Calculations on a H(i)-Y(Hf) pair in polar orthorhombic hafnium(IV) oxide (space group Pca21) (charge +1, spin 1/2, about C1 symmetry, nucleus: O with 3 Hf at 2.06 to 2.31 Å and 1 O at 2.36 Å, 2.36 Å from the atom with the most spin) with HSE (remark: the electron may be partly the host's own) yield a principal ¹⁷O hyperfine value (smallest in size) of 6.78 MHz, a principal ¹⁷O hyperfine value (middle in size) of 7.73 MHz, a principal ¹⁷O hyperfine value (largest in size) of -137 MHz and a core-polarization part of the isotropic ¹⁷O hyperfine coupling of 41.4 MHz.

With HSE, we obtain for Zn on Al's site next to Zn on Al's site in α-Al2O3 (space group R-3c) (charge +1, spin 3/2, about C1 symmetry, nucleus: O with 3 Al at 1.89 to 1.98 Å and 1 Zn at 2.09 Å, 2.57 Å from the atom with the most spin) (remark: the ground state is unsure) a principal ¹⁷O hyperfine value (smallest in size) of 5.61 MHz, a principal ¹⁷O hyperfine value (middle in size) of 6.33 MHz, a principal ¹⁷O hyperfine value (largest in size) of -44.1 MHz and a core-polarization part of the isotropic ¹⁷O hyperfine coupling of 14.2 MHz.